DFT results

compound, space group, case, method, DOS near E_F (about ±0.2 eV) [states/eV per atom]
SrCoSi, "P4/nmm, tetragonal", "(100)-oriented surface, thickness t = 9.7 Å", DFT-PBEsol, 0.815